Computed values

* C16H16N2Se4 (P-1): rVV10 electron effective mass 2.09 m_e
* BeMn2Se2Te (P3m1): r2SCAN (remark: not the ground state) electron effective mass 2.24 m_e